compound & symmetry & system & functional & remark & result \\
\hline
Ni$_{2}$PdCd$_{4}$ & #139 & - & r²SCAN & - & volume per atom 16.3 Å^3/atom \\
CsTlTe & #156 & Hg substitutional on Tl, 1 in 9 & GW (G₀W₀@r2SCAN) & doubtful & theoretical largest spacing between adjacent energy levels near the Fermi level 0.985 eV \\
LaPtAs & P-6m2 & Ba substituting for La, 1 in 12 & MS-PBEl & doubtful: it includes the strain energy of another functional's geometry & substitution energy 1.27 eV \\
CaGeN & #129 & neutral Ca vacancy, 24-atom cell & vdW-DF3-opt1 & - & electronic density of states near the Fermi level (within about 0.4 eV) 0.183 states/eV per atom \\
TiW(010) surface & #67 & 4.5 Å film & r²SCAN & - & E$_{surf}$ 2.69 J/m^2 \\
ordered AlAs$_{0.2}$Sb$_{0.8}$(100) surface & #44 & 8.6 Å film & HSE06 & - & theoretical E$_{g}$ (direct) 1.457 eV \\
NiAl$_{5}$ & #140 & Sn substitutional on Al (10-fold site), 1 in 40 & optB86b-vdW & doubtful: it includes the strain energy of another functional's geometry & substitution energy 1.06 eV \\
alpha-SnO & P4/nmm & Mo substituting for Sn, 1 in 16 & r2SCAN+rVV10 & doubtful: differences from other cells or methods may come from unequal k-meshes, smearings or other settings & largest atomic spin magnetic moment 2.086 Bohr magnetons \\
Cu$_{2}$Sb$_{2}$S$_{5}$ & - & Ti substitutional on Sb in a sheet, 1 in 8 & r2SCAN+D3(BJ)-ATM & doubtful: the cells may differ in a second way, such as a distortion that only some of them made, so their differences needn't come from the stated change & electronic density of states near the Fermi level (within about 0.4 eV) 0.491 states/eV per atom \\
Tl2RuCl2Br4 & C2/m & (001) surface, 11.6 Å film & r²SCAN & - & total magnetic moment per atom 0.22 μB per atom \\
Zr2TiS6 & C2/m & - & LDA & doubtful & electron band mass 0.68 mₑ \\
Nb$_{4}$O$_{5}$ & #137 & - & PBEsol+DMFT & - & largest lasting magnetic moment of any d shell in the paramagnetic regime 0.090 Bohr magnetons; largest unscreened (instantaneous) d-shell local moment 1.576 Bohr magnetons; mass enhancement factor 1.144 \\
MnGe$_{4}$Se$_{5}$ & - & (100)-oriented film, about 9 Å thick, with Sn for the outermost Ge & r²SCAN & - & EA 3.27 eV \\
SrCaSb(100) surface & #139 & 4.8 Å film & TASK & - & EA 1.39 eV \\
ordered CdS$_{0.6}$Te$_{0.4}$ & #8 & N substitutional on S (site 3 of 3), 1 in 9 & PBEsol & - & substitution energy 3.31 eV \\
Mo$_{3}$Al$_{8}$ & #12 & vanadium substitutional on Mo (11-fold site), 1 in 9 & r2SCAN+SOC & - & electronic density of states near the Fermi level (within about 0.4 eV) 0.256 states/eV per atom \\
Nb$_{2}$AuC(11$\bar{2}$0) surface & #160 & 4.7 Å film & PET-OMat-S (machine-learned potential) & - & E$_{surf}$ 2.06 J/m^2 \\
Al$_{6}$AsSb$_{5}$(100) surface & #5 & 6.4 Å film & r²SCAN & - & theoretical band gap E$_{g}$ 0.40 eV \\
NbCoAs & #62 & - & vdW-DF2 & - & electronic density of states near the Fermi level (within about 0.4 eV) 0.756 states/eV per atom \\
NbVCrCo & #139 & - & LDA & doubtful: it includes the strain energy of another functional's geometry & ΔH$_{f}$ 0.02 eV/atom \\
TaNbW2Se8 & P3m1 & neutral Se vacancy (site 1 of 8), 36-atom cell & rVV10 & - & electronic density of states near the Fermi level (within about 0.4 eV) 0.326 states/eV per atom \\
Cu$_{3}$N & #221 & Sc substitutional on Cu, 1 in 24 & PBEsol & doubtful: the moment doesn't fit the electron count, so bands are partly filled on this k-mesh & total spin magnetic moment of the cell 0.592 Bohr magnetons; largest atomic spin magnetic moment 0.071 Bohr magnetons \\
SrCa$_{2}$Ga$_{2}$(101) surface & #127 & 7.7 Å film & r²SCAN & - & work function 2.84 eV \\
LaSeO$_{3}$F(001) surface & #11 & 20.1 Å film & PBEsol & - & ionization potential (IP) 5.41 eV \\
In$_{2}$AlN$_{2}$P & #6 & Se substitutional on P (next to 4 In), 1 in 4 & r2SCAN+SOC & - & electronic density of states near the Fermi level (within about 0.4 eV) 0.138 states/eV per atom \\
MnFe$_{2}$Pt$_{2}$Ni$_{5}$ & #99 & Ga substitutional on Ni (site 5 of 5), 5% Ga & PBEsol & - & lattice parameter a 2.616 Å; unit cell dimension c 17.46 Å; avg. dopant–NN distance (12 neighbors) 2.604 Å; change in average atomic volume 0.643 % \\
V$_{6}$MnRu & #38 & neutral antisite vanadium on the Mn sublattice, 32-atom cell & r²SCAN & - & mean outward relaxation of the nearest neighbours around the defect 0.039 Å; maximum host-atom displacement 0.053 Å \\
Sc$_{3}$Ru$_{2}$Co & - & (110)-oriented film, about 9 Å thick ({110} on the underlying cubic axes), with Mg for the outermost Co & BEEF-vdW & - & work function 4.18 eV \\
rock salt CrN & #225 & Zn substitutional on Cr, 1 in 16 & r2SCAN+rVV10 & not the ground state & electronic density of states near the Fermi level (within about 0.4 eV) 0.499 states/eV per atom; spin polarization near the Fermi level 87.74 %; total spin magnetic moment of the cell 43.48 Bohr magnetons; largest atomic spin magnetic moment 2.613 Bohr magnetons \\
ordered InP$_{0.5}$As$_{0.5}$(110) surface & #123 & 5.6 Å film & PBEsol+D3(BJ) & doubtful & electronic density of states near the Fermi level (within about 0.2 eV) 0.599 states/eV per atom \\
Pt4S2Se3Te3 & Cm & - & r2SCAN+D3(BJ) & - & volume per atom 21.6 Å^3/atom \\
SrCa$_{8}$Bi$_{6}$ & #148 & - & PET-OMAD-S (machine-learned potential) & without LO-TO splitting & ω$_{max}$(Γ) 202 1/cm \\